Calculated properties

monoclinic SrMoF5 [#15] by r2SCAN+U => EFG V_zz (Sr) -6.47 ×10²¹ V/m², asymmetry parameter η of the Sr EFG tensor 0.42, Sr NQCC (absolute value) 47.7 MHz, highest zero-field quadrupole resonance frequency of the Sr nuclei 7.83 MHz, EFG V_zz (Mo) -8.52 ×10²¹ V/m², asymmetry parameter η of the Mo EFG tensor 0.88
Ag2CoGaF7 [Imma] by r2SCAN+U => EFG V_zz (Co) -9.79 ×10²¹ V/m², asymmetry parameter η of the Co EFG tensor 0.03, Co NQCC (absolute value) 99.4 MHz, highest zero-field quadrupole resonance frequency of the Co nuclei 21.3 MHz, EFG V_zz (Ga) 1.96 ×10²¹ V/m², asymmetry parameter η of the Ga EFG tensor 0.37
orthorhombic NaTlSiO4 [#62] by r²SCAN => EFG V_zz (Na) 1.18 ×10²¹ V/m², asymmetry parameter η of the Na EFG tensor 0.31, Na NQCC (absolute value) 2.98 MHz, highest zero-field quadrupole resonance frequency of the Na nuclei 1.51 MHz, EFG V_zz (Tl) 21.6 ×10²¹ V/m², asymmetry parameter η of the Tl EFG tensor 0.62
tetragonal La2MgAlN [#123] by r²SCAN => EFG V_zz (N) 4.14 ×10²¹ V/m², asymmetry parameter η of the N EFG tensor 0.00, N NQCC (absolute value) 2.05 MHz, highest zero-field quadrupole resonance frequency of the N nuclei 1.54 MHz
orthorhombic La2Rh6GeB [#59] by r²SCAN => EFG V_zz (La) -3.94 ×10²¹ V/m², asymmetry parameter η of the La EFG tensor 0.86, La NQCC (absolute value) 19.6 MHz, highest zero-field quadrupole resonance frequency of the La nuclei 3.87 MHz, EFG V_zz (Ge) 2.23 ×10²¹ V/m², asymmetry parameter η of the Ge EFG tensor 0.22
monoclinic SrBrCl [#11] by r2SCAN+rVV10 => EFG V_zz (Sr) 1.55 ×10²¹ V/m², asymmetry parameter η of the Sr EFG tensor 0.13, Sr NQCC (absolute value) 11.5 MHz, highest zero-field quadrupole resonance frequency of the Sr nuclei 1.91 MHz, EFG V_zz (Br) 1.86 ×10²¹ V/m², asymmetry parameter η of the Br EFG tensor 0.29
triclinic MgMn5Ti(PO4)6 [#1] by r2SCAN+U => EFG V_zz (Mg) 0.58 ×10²¹ V/m², asymmetry parameter η of the Mg EFG tensor 0.99, Mg NQCC (absolute value) 2.80 MHz, highest zero-field quadrupole resonance frequency of the Mg nuclei 0.741 MHz, EFG V_zz (Ti) -1.27 ×10²¹ V/m², asymmetry parameter η of the Ti EFG tensor 0.30
monoclinic Sc2Hf5Zr4 [#12] by r²SCAN => EFG V_zz (Sc) 0.61 ×10²¹ V/m², asymmetry parameter η of the Sc EFG tensor 0.52, Sc NQCC (absolute value) 3.23 MHz, highest zero-field quadrupole resonance frequency of the Sc nuclei 0.672 MHz
Y2Pt3GaAl4 [P-4m2] by r²SCAN => EFG V_zz (Y) 5.17 ×10²¹ V/m², asymmetry parameter η of the Y EFG tensor 0.25, EFG V_zz (Ga) -5.72 ×10²¹ V/m², asymmetry parameter η of the Ga EFG tensor 0.00, Ga NQCC (absolute value) 23.7 MHz, highest zero-field quadrupole resonance frequency of the Ga nuclei 11.8 MHz
CsCuHfSe2S [Cmcm] by r2SCAN+rVV10 => EFG V_zz (Se) 5.29 ×10²¹ V/m², asymmetry parameter η of the Se EFG tensor 0.64, EFG V_zz (S) -2.30 ×10²¹ V/m², asymmetry parameter η of the S EFG tensor 0.83, S NQCC (absolute value) 3.87 MHz, highest zero-field quadrupole resonance frequency of the S nuclei 2.15 MHz
tetragonal CuCo2F6 [#136] by r2SCAN+U => EFG V_zz (Cu) 27.7 ×10²¹ V/m², asymmetry parameter η of the Cu EFG tensor 0.26, Cu NQCC (absolute value) 147 MHz, highest zero-field quadrupole resonance frequency of the Cu nuclei 74.5 MHz, EFG V_zz (Co) -9.36 ×10²¹ V/m², asymmetry parameter η of the Co EFG tensor 0.29
Nb4VS8 [P63/mmc] by r²SCAN => EFG V_zz (V) 2.28 ×10²¹ V/m², asymmetry parameter η of the V EFG tensor 0.01, V NQCC (absolute value) 2.86 MHz, highest zero-field quadrupole resonance frequency of the V nuclei 0.613 MHz
NdRu4P12 skutterudite by r²SCAN => EFG V_zz (Nd) 0.00 ×10²¹ V/m², EFG V_zz (Ru) 7.82 ×10²¹ V/m², asymmetry parameter η of the Ru EFG tensor 0.00, Ru NQCC (absolute value) 87.0 MHz, highest zero-field quadrupole resonance frequency of the Ru nuclei 26.1 MHz, EFG V_zz (P) -5.66 ×10²¹ V/m²
CsHS3 [P21] by r2SCAN+rVV10 => EFG V_zz (Cs) -3.40 ×10²¹ V/m², asymmetry parameter η of the Cs EFG tensor 0.92, Cs NQCC (absolute value) 0.282 MHz, highest zero-field quadrupole resonance frequency of the Cs nuclei 0.055 MHz, EFG V_zz (H) 1.28 ×10²¹ V/m², asymmetry parameter η of the H EFG tensor 0.13
2H-tantalum disulfide by r2SCAN+rVV10 => EFG V_zz (Ta) -17.5 ×10²¹ V/m², asymmetry parameter η of the Ta EFG tensor 0.11, Ta NQCC (absolute value) 1342 MHz, highest zero-field quadrupole resonance frequency of the Ta nuclei 287 MHz, EFG V_zz (S) -3.59 ×10²¹ V/m², asymmetry parameter η of the S EFG tensor 0.01
hexagonal Ti3Ni2RhGa3 [#189] by r²SCAN => EFG V_zz (Ti) -1.19 ×10²¹ V/m², asymmetry parameter η of the Ti EFG tensor 0.39, Ti NQCC (absolute value) 7.13 MHz, highest zero-field quadrupole resonance frequency of the Ti nuclei 1.50 MHz, EFG V_zz (Ni) 3.89 ×10²¹ V/m², asymmetry parameter η of the Ni EFG tensor 0.00
cubic ZnCr5Se8 [#216] by r²SCAN => EFG V_zz (Zn) 0.00 ×10²¹ V/m²
monoclinic Tl2Ag2PaSe4 [#12] by r2SCAN+rVV10 => EFG V_zz (Tl) 3.49 ×10²¹ V/m², asymmetry parameter η of the Tl EFG tensor 0.73, EFG V_zz (Ag) -1.59 ×10²¹ V/m², asymmetry parameter η of the Ag EFG tensor 0.79
monoclinic Au2Zn8Sn [#12] by r²SCAN => EFG V_zz (Sn) 14.8 ×10²¹ V/m², asymmetry parameter η of the Sn EFG tensor 0.08
monoclinic BaAcBS4 [#11] by r²SCAN => EFG V_zz (B) 0.41 ×10²¹ V/m², asymmetry parameter η of the B EFG tensor 0.89, B NQCC (absolute value) 0.406 MHz, highest zero-field quadrupole resonance frequency of the B nuclei 0.228 MHz
C15H11CrNO3 [P-1] by r2SCAN+rVV10 => EFG V_zz (N) -9.67 ×10²¹ V/m², asymmetry parameter η of the N EFG tensor 0.29, N NQCC (absolute value) 4.78 MHz, highest zero-field quadrupole resonance frequency of the N nuclei 3.93 MHz, EFG V_zz (Cr) 3.45 ×10²¹ V/m², asymmetry parameter η of the Cr EFG tensor 0.09
monoclinic MgAuZn11 [#12] by r²SCAN => EFG V_zz (Mg) -0.42 ×10²¹ V/m², asymmetry parameter η of the Mg EFG tensor 0.58, Mg NQCC (absolute value) 2.03 MHz, highest zero-field quadrupole resonance frequency of the Mg nuclei 0.575 MHz
Y5Ge3 [P63/mcm] by r²SCAN => EFG V_zz (Ge) 7.63 ×10²¹ V/m², asymmetry parameter η of the Ge EFG tensor 0.08, Ge NQCC (absolute value) 36.2 MHz, highest zero-field quadrupole resonance frequency of the Ge nuclei 6.03 MHz
triclinic NaAcP2S6 [#2] by r²SCAN => EFG V_zz (Na) 0.76 ×10²¹ V/m², asymmetry parameter η of the Na EFG tensor 0.93, Na NQCC (absolute value) 1.90 MHz, highest zero-field quadrupole resonance frequency of the Na nuclei 1.08 MHz, EFG V_zz (Ac) 6.44 ×10²¹ V/m², asymmetry parameter η of the Ac EFG tensor 0.86